La5Au4In (P4/mmm, #123) was studied in r²SCAN (remark: metallic, and in good metals electrons carry most of the heat), where its K/μ equals 3.25, its longitudinal elastic wave velocity (v_l) equals 3.13 km s⁻¹, its sound velocity v_T (shear mode) equals 1.46 km s⁻¹, its mean acoustic wave velocity equals 1.65 km s⁻¹, its θ_D equals 162 K and its minimum lattice thermal conductivity equals 0.37 W/(m K). Within r2SCAN+rVV10, AuV2Te6 (C2/m, #12) (remark: metallic, and in good metals electrons carry most of the heat) is found to have a K/μ of 1.78, a longitudinal elastic wave velocity (v_l) of 3.08 km s⁻¹, a sound velocity v_T (shear mode) of 1.75 km s⁻¹, a mean acoustic wave velocity of 1.94 km s⁻¹, a θ_D of 194 K and a minimum lattice thermal conductivity of 0.41 W/(m K). Within r²SCAN, BaRh2B2 (Fddd, #70) (remark: metallic, and in good metals electrons carry most of the heat) is found to have a K/μ of 2.30, a longitudinal elastic wave velocity (v_l) of 5.34 km s⁻¹, a sound velocity v_T (shear mode) of 2.80 km s⁻¹, a mean acoustic wave velocity of 3.13 km s⁻¹, a θ_D of 370 K and a minimum lattice thermal conductivity of 0.96 W/(m K). Within r²SCAN, NiAsF (P21, #4) is found to have a K/μ of 2.37, a longitudinal elastic wave velocity (v_l) of 5.06 km s⁻¹, a sound velocity v_T (shear mode) of 2.63 km s⁻¹, a mean acoustic wave velocity of 2.94 km s⁻¹, a θ_D of 360 K and a minimum lattice thermal conductivity of 0.97 W/(m K).